Simulation summary

| Compound | Space group | Case | Theory | Density of states within about 0.4 eV of the Fermi level [states/eV per atom] |
|---|---|---|---|---|
| Zr4PN2 | Cmcm | C substituting for N, 1 in 8 | r2SCAN | 0.425 |